Simulation summary

| crystal | symmetry | case | method | remark | result |
|---|---|---|---|---|---|
| Pb2Cd2SnSe5(11-20) | R-3m | d_slab = 6.3 Å | HSE | - | ionization energy 4.59 eV |
| Ti5Se4 | I4/m | (001) surface, 5.1 Å film | HSE | - | calculated band gap 0.00 eV |
| Mo | - | (001) film, about 8 Å thick | GGA-PBEsol | - | work function 4.31 eV |
| Al6P4AsSb | Pm | S incorporated on the P sublattice (S_P) (site 4 of 4), 1 of 16 replaced | r²SCAN | - | lattice constant a 6.887 Å; lattice constant b 3.971 Å; lattice constant c 9.728 Å; mean distance from the doped site to its 4 nearest neighbours 2.458 Å; change in volume per atom -0.320 % |
| Mg4IrRh3(10-10) | R-3m | d_slab = 6.3 Å | r2SCAN+D3(BJ) | doubtful: it includes the strain energy of another functional's geometry | surface energy 2.36 J/m2 |
| cubic Laves phase NbCr2 | - | Cu incorporated on the Cr sublattice (Cu_Cr), 1 of 16 replaced | LAK | doubtful: the average over energy may be far from the value at the Fermi level itself, and can even change the other way | density of states within about 0.4 eV of the Fermi level 0.901 states/eV per atom |
| NbIr | P4/mmm | Ta substituting for Nb, 1 in 16 | r²SCAN | - | lattice constant a 2.864 Å; lattice constant c 3.864 Å; mean distance from the doped site to its 12 nearest neighbours 2.827 Å; change in volume per atom 0.026 % |
| La2PtCuGe4 | Amm2 | (010) surface, 8.7 Å film | r²SCAN | - | mean distance to the nearest neighbour 2.610 Å; distance between the film's outermost nuclei 7.123 Å; shortest distance between two atoms 2.393 Å |
| Au2SnBi2(010) | P2_1/m | d_slab = 8.6 Å | r2SCAN+SOC | doubtful | density of states within about 0.2 eV of the Fermi level 0.369 states/eV per atom |
| SrZnO2 | P3_121 | - | r²SCAN | - | formation energy -2.30 eV/atom |
| Ir4ZnSn7 | Amm2 | middle pair | GGA-PBEsol | doubtful | interaction energy of the pair (negative for attraction) 0.099 eV |
| Ta3IrRh2 | P4/mmm | neutral Ta vacancy (next to 4 Ir, 4 Rh and 4 Ta), 24-atom cell, from the pure elements | r²SCAN | - | formation energy 2.41 eV |